Computed values

Formula; Space group; Functional; Result
barium aluminum niobium oxide Ba₂AlNbO₆; Fm-3m; DFT (PBEsol); "polycrystalline shear wave velocity 4.010 km/s; Debye temperature ΘD from the average sound velocity 569.4 K"
CNNbTi; R3m; DFT (PBEsol); V/N 10 Å^3/atom